DFT results

crystal & space group & system & theory & remark & substitution energy [eV] \\
\hline
monoclinic La$_{4}$AuBr$_{5}$ & C2/m, no. 12 & iodine substituting for bromine (site 2 of 3), 1 out of 15 & r²SCAN & - & 0.54 \\
monoclinic Sr$_{7}$In$_{3}$O$_{2}$ & P2/m, no. 10 & iron substituting for indium (next to 2 In and 10 Sr), 1 out of 6 & LDA & doubtful: it includes the strain energy of another functional's geometry & 3.56 \\
rhombohedral Sc$_{2}$Hf$_{2}$Co$_{3}$ & R-3m, no. 166 & niobium substituting for scandium, 1 out of 8 & HSE06 & doubtful: it includes the strain energy of another functional's geometry & 0.95 \\
stannite-type Cu$_{2}$HgSnSe$_{4}$ & - & palladium substituting for tin, 1 out of 5 & r2SCAN+rVV10 & - & 1.34 \\
cubic AgCu$_{4}$Sn & F-43m, no. 216 & indium substituting for tin, 1 out of 4 & WC & doubtful: it includes the strain energy of another functional's geometry & 0.02 \\
monoclinic ZrSnS$_{4}$ & P2$_{1}$, no. 4 & vanadium substituting for zirconium, 1 out of 4 & PBEsol & - & 2.77 \\
tetragonal Pb$_{3}$S$_{2}$Se & P4/mmm, no. 123 & antimony substituting for lead (next to 5 S and 1 Se), 1 out of 12 & r2SCAN+rVV10 & doubtful: it includes the strain energy of another functional's geometry & 1.44 \\
orthorhombic Y$_{3}$ZrAs$_{4}$ & Cmmm, no. 65 & bismuth substituting for arsenic (next to 4 Y and 2 Zr), 1 out of 16 & r2SCAN+SOC & doubtful: it includes the strain energy of another functional's geometry & 1.94 \\
cubic Nb$_{2}$MoCo & Fm-3m, no. 225 & zirconium substituting for niobium, 1 out of 16 & PBEsol & - & -0.22 \\
cubic ZrV$_{2}$O$_{7}$ & Pa-3, no. 205 & antimony substituting for zirconium, 1 out of 4 & PBEsol & - & 7.18 \\
trigonal Ti$_{2}$CN & P3m1, no. 156 & vanadium substituting for titanium (site 6 of 6), 1 out of 24 & HSE06 & - & 0.83 \\
tetragonal Nb$_{3}$WMo$_{4}$ & P4/mmm, no. 123 & titanium substituting for tungsten, 1 out of 4 & PET-OMAD-S (machine-learned potential) & - & -0.30 \\
Sr2NiSi3 & Pmm2 & Cu substituting for Ni, 1 in 4 & HSE06 & - & 0.27 \\
tetragonal Nb$_{3}$Si$_{2}$ & P4/mbm, no. 127 & calcium substituting for niobium (6-fold site), 1 out of 18 & PET-OMat-S (machine-learned potential) & - & 1.73 \\
hexagonal Nb$_{3}$Te$_{4}$ & P6$_{3}$/m, no. 176 & magnesium substituting for niobium, 1 out of 18 & PBEsol & - & 0.48 \\
hexagonal CaNb$_{6}$Sn$_{6}$ & P6/mmm, no. 191 & cadmium substituting for tin (site 1 of 3), 1 out of 12 & TM & doubtful: it includes the strain energy of another functional's geometry & 1.84 \\
cubic TiS2 & Fd-3m & Ir substituting for Ti, 1 in 16 & PBEsol & - & 3.12 \\
orthorhombic ordered In$_{0.5}$Al$_{0.5}$P$_{0.5}$Sb$_{0.5}$ & Pmc2$_{1}$, no. 26 & silicon substituting for antimony, 1 out of 8 & PBEsol & doubtful & 0.66 \\
CdI2-type ZrTe$_{2}$ & - & barium substituting for zirconium, 1 out of 9 & rVV10 & - & 0.90 \\
triclinic GaAl$_{2}$N$_{2}$P & P1, no. 1 & tin substituting for aluminum (site 3 of 4), 1 out of 8 & WC & doubtful: it includes the strain energy of another functional's geometry & 2.99 \\
Al4Zr2C5 & R-3m & Bi substituting for Al (site 1 of 2), 1 in 12 & r²SCAN & - & 4.04 \\
orthorhombic CoAsS & Pmn2$_{1}$, no. 31 & oxygen substituting for sulfur, 1 out of 8 & HSE06 & - & 0.13 \\
GeSi4C4Sn & Cm & Ga substituting for Ge, 1 in 5 & PBEsol & - & -0.12 \\
orthorhombic Cd$_{4}$Zn$_{3}$S$_{7}$ & Imm2, no. 44 & antimony substituting for sulfur (site 4 of 7), 1 out of 14 & r²SCAN & - & 2.95 \\